Compound; System; Method; Remark; Result
oxygen interstitial (O_i) in amorphous In2O3; at a site where it rests at charge 0 as a peroxide ion, with O bonded to In at 2.22 Å, In at 2.28 Å, In at 2.34 Å, and O bonded to In at 2.15 Å, In at 2.51 Å, Fermi level at the conduction band minimum, against ½O2; HISS; "a learned potential made the glass; not checked against measurements, and a related check on crystals missed; a single hole may be bound too weakly; one site in one model"; E_form, charge state -1 -0.43 eV
SiF2I adsorbed on Si-terminated tetragonal MoSi2(112); -; RPBE//rev-vdW-DF2; "the same calculation in rev-vdW-DF2 missed its lab check; some starts fell apart, so it may be short-lived"; formation energy with HF(g), SiH4(g), HI(g) and H2(g) as reference species -3.33 eV
O-site N dopant in amorphous InGaZnO (In/Ga/Zn = 2/1/3); O position with first-shell Zn at 1.98, 2.02 Å and In at 2.07, 2.23 Å in the undefected host, EF at the CB minimum, (1/2)N2 and (1/2)O2 as energy references; HSE06 (relaxed in HSE06); "a learned potential made the glass; not checked against measurements, and a related check on crystals missed; one site in one model"; "E_form, charge state +1 5.99 eV; E_form, charge state 0 4.99 eV; E_form, charge state -1 4.02 eV"
CO-precovered Ru(0001) (7.9 CO per nm²) with adsorbed Ru(CO); surface cell area 1.02 nm²; rev-vdW-DF2; "this method missed its lab check on clean surfaces; an adsorbed state may be short-lived"; "formation energy relative to Ru(s), CH4(g), H2O(g) and H2(g) 2.94 eV; weakening of adsorption relative to the clean surface (positive if weaker) 0.68 eV"
H adatom on the Rh(111) surface with an initial Si areal density of 9.9 nm⁻²; surface cell area 1.01 nm²; rev-vdW-DF2; this method missed its lab check on clean surfaces; "ΔEf (vs. H2(g)) -0.48 eV; weakening of adsorption relative to the clean surface (positive if weaker) 0.04 eV"
N2 as a molecular interstitial in an amorphous oxide with cation composition In:Ga = 2:1; relative to N2 gas with EF at the conduction band minimum, for a void-adjacent site whose q = 0 configuration is N2 bound end-on to In at 2.58 Å, distal N not metal-bound; HISS; "a learned potential made the glass; not checked against measurements; without dispersion; one site in one model; includes a lasting rearrangement of the glass"; E_form, charge state 0 0.83 eV
N_O in low-density a-InGaZnO4 (5.53 g/cm³); oxygen position formerly bound to zinc (1.96 Å) and indium (2.05, 2.07 Å), electron chemical potential at the CBM, atomic references ½N2 and ½O2; DD-PBE0; "a learned potential made the glass; not checked against measurements, and a related check on crystals missed; one site in one model"; E_form, charge state -1 3.36 eV
CH2CHCCH2 adsorbed on Ir(211); -; rev-vdW-DF2; this method missed its lab check; formation energy relative to CH4(g) and H2(g) 2.36 eV
cyclo[CCHCHCHCH] adsorbed on Al-terminated RuAl(100); -; optB88-vdW//rev-vdW-DF2; the same calculation in rev-vdW-DF2 missed its lab check; formation energy relative to CH4(g) and H2(g) 5.23 eV
(CH3)3CN adsorbed on Mo(110) with an Cl precoverage of 7.1 nm⁻²; surface cell area 1.12 nm²; RPBE//rev-vdW-DF2; the same calculation in rev-vdW-DF2 missed its lab check on clean surfaces; "formation energy referenced to gas-phase CH4, NH3 and H2 4.43 eV; weakening of adsorption relative to the clean surface (positive if weaker) 1.91 eV"
TaNBr2 adsorbed on the N termination of epsilon-TaN(10-11); -; rev-vdW-DF2; this method missed its lab check; formation energy relative to Ta(s), HBr(g), NH3(g) and H2(g) -5.53 eV
Cl-doped amorphous Ga-Zn-O (one Cl_O, Ga:Zn = 1:5); replacing O that was bonded to Zn at 1.96, 2.00, 2.02 and 2.03 Å, Fermi energy at the conduction band edge, with respect to ½Cl2 and ½O2; DFT (r2SCAN); "a learned potential made the glass; not checked against measurements; one site in one model"; E_form, charge state +1 0.96 eV
CHCHCHCHCH adsorbate on Mo5Si3(110), Si-terminated; -; RPBE//rev-vdW-DF2; the same calculation in rev-vdW-DF2 missed its lab check; formation energy relative to CH4(g) and H2(g) 6.73 eV
c-CH2CH2CH2CH2CH on RhAl(110) with mixed Al/Rh termination; -; rev-vdW-DF2; this method missed its lab check; formation energy relative to CH4(g) and H2(g) 3.76 eV
SiH2Cl* on Si-terminated C54-TiSi2(111) with 4.4 preadsorbed CH3CH(CH3)O* per nm²; surface cell area 1.36 nm²; r2SCAN+rVV10//rev-vdW-DF2; "the same calculation in rev-vdW-DF2 missed its lab check on clean surfaces; the surface itself rearranges; the layer has a lower arrangement that the search missed; the search may have missed a lower arrangement of the layer"; "formation energy referenced to gas-phase SiH4, HCl and H2 -0.16 eV; weakening of adsorption relative to the clean surface (positive if weaker) 1.17 eV"
F-doped amorphous In-Zn-O (one F_O, In:Zn = 1:3); O site originally coordinated by three Zn (1.93, 2.02, 2.03 Å) and one In (2.11 Å), EF at the CBM, referenced to ½F2 and ½O2; DFT (r2SCAN); "a learned potential made the glass; not checked against measurements; one site in one model"; E_form, charge state +1 -0.95 eV
BOC(CF3)(CHC(CF3)(O)) adsorbed on Cu(111); -; RPBE//rev-vdW-DF2; the same calculation in rev-vdW-DF2 missed its lab check; E_f vs. BH3(g), H2O(g), CH4(g), HF(g) and H2(g) 11.31 eV
hydrogen interstitial defect in a-In-Ga-O, In/Ga = 1/2; mean over 9 sites with 1 In + 1 Ga around the site, Fermi level at the conduction band minimum, against ½H2; hybrid DFT (HSE06); "a learned potential made the glass; not checked against measurements"; formation energy in charge state -1 (hydride configurations only for charge -1) 0.98 eV
CH3CHC(ads) on TiN(100) with N/Ti termination; -; r2SCAN+rVV10//rev-vdW-DF2; the same calculation in rev-vdW-DF2 missed its lab check; formation energy relative to CH4(g) and H2(g) 4.08 eV
CH3CHCHC adsorbate on Mo3Si(110), Si-terminated; -; rev-vdW-DF2; this method missed its lab check; formation energy relative to CH4(g) and H2(g) 3.46 eV
Ti(CH3)Br3 adsorbate on Al3Ti(110), Al-terminated; -; rev-vdW-DF2; this method missed its lab check; formation energy relative to Ti(s), HBr(g), CH4(g) and H2(g) -5.22 eV
CCC(ads) on CoAl(110) with Al/Co termination; -; optB88-vdW//rev-vdW-DF2; "the same calculation in rev-vdW-DF2 missed its lab check; the program warned about an electronic state"; formation energy relative to CH4(g) and H2(g) 5.05 eV